First-principles data

formula  space group  functional  remark  energy relative to the composition-weighted average of Ta6CN2 and Nb6CN2 in their P-31m forms [meV per atom]
Ta2Nb4CN2  C2, #5  WC  doubtful: it includes the strain energy of another functional's geometry  -4.037